Simulation summary

* reaction (CH3)2NNH2* → N(CH3)2* + NH2* on Ru(0001) precovered with 1.3 dmbd per nm², 1.59 nm² cell, dmbd: 2,3-dimethylbutadiene: harmonic transition-state theory on r²SCAN+rVV10//rev-vdW-DF2 (remark: the same calculation in rev-vdW-DF2 missed its lab check on clean surfaces' barriers; may be too fast, as any rise to the separated fragments isn't counted) log10 of the forward rate constant in s⁻¹ at 200 °C 9.4, log10 of the forward rate constant in s⁻¹ at 300 °C 10.0, log10 of the forward rate constant in s⁻¹ at 400 °C 10.5
* *Ti(CH₃)Cl₃ → *Ti(CH₃)Cl₂ + *Cl on Al₃Ti(110) (Al-terminated): harmonic transition-state theory on optB88-vdW//rev-vdW-DF2 (remark: the same calculation in rev-vdW-DF2 missed its lab check on barriers) log10 of the forward rate constant in s⁻¹ at 200 °C 7.9, log10 of the forward rate constant in s⁻¹ at 300 °C 8.9, log10 of the forward rate constant in s⁻¹ at 400 °C 9.6, 300 °C reverse rate constant per site at unit coverages, log10(k/s⁻¹) 11.4, log10 of the reactive sticking coefficient at 300 °C 0.0
* the reaction Ni(tmeda)Cl2* → NiCl2* + tmeda* on Al/Ni-terminated NiAl(110) precovered with 7.3 CH3 per nm², 1.64 nm² cell, tmeda: tetramethylethylenediamine: harmonic transition-state theory on optB88-vdW//rev-vdW-DF2 (remark: the same calculation in rev-vdW-DF2 missed its lab check on clean surfaces' barriers; DFT didn't follow the whole path; may be too fast, as any rise to the separated fragments isn't counted) log10 of the forward rate constant in s⁻¹ at 200 °C 4.2, log10 of the forward rate constant in s⁻¹ at 300 °C 5.7, log10 of the forward rate constant in s⁻¹ at 400 °C 6.8
* HI* → H* + I* on PF₃-precovered Mo(110) (3.6 PF₃/nm²), slab area 1.12 × 10⁻¹⁴ cm² per cell: harmonic transition-state theory on optB88-vdW//rev-vdW-DF2 (remark: the same calculation in rev-vdW-DF2 missed its lab check on clean surfaces' barriers; the saddle is mainly another motion than the bond's breaking) log10 of the forward rate constant in s⁻¹ at 200 °C 12.3, log10 of the forward rate constant in s⁻¹ at 300 °C 12.3, log10 of the forward rate constant in s⁻¹ at 400 °C 12.4, 300 °C reverse rate constant per site at unit coverages, log10(k/s⁻¹) -7.7